First-principles data

fluorinated anatase TiO2(101), with 5.2 terminal F and 5.2 bridging F per nm², after adsorbing 5.2 HF per nm² (1.16 nm^2 surface supercell) was studied in rev-vdW-DF2//r²SCAN+rVV10 (remark: a rebuilt layer, which a real surface needn't reach), where its modification-induced vacuum level shift, measured against the potential deep inside the slab equals -0.40 eV.
Within RPBE//r²SCAN+rVV10, the (11-20) face of 4H-SiC, initially bare, after adsorbing 3.7 HF per square nanometre (1.07 nm^2 surface supercell) (remark: r2SCAN+rVV10 missed its lab check on level shifts) is found to have a modification-induced vacuum level shift, measured against the potential deep inside the slab of 0.13 eV.
Within HSE06//r²SCAN+rVV10, initially bare Si(100), with buckled dimers (p(2×2)), after adsorbing 1.7 I per nm² (1.18 nm² cell) (remark: r2SCAN+rVV10 missed its lab check on level shifts) is found to have a modification-induced vacuum level shift, measured against the potential deep inside the slab of 0.15 eV.
NH2/NH-terminated a-Si3N4 after NH2 → F exchange at 3.4 sites/nm² (rearranged structure) (1.16 nm^2 surface supercell) was studied in HSE06//r²SCAN+rVV10 (remark: a rebuilt layer, which a real surface needn't reach; one patch of a glass that a learned potential made; the starting surface has a lower form), where its modification-induced vacuum level shift, measured against the potential deep inside the slab equals 1.10 eV.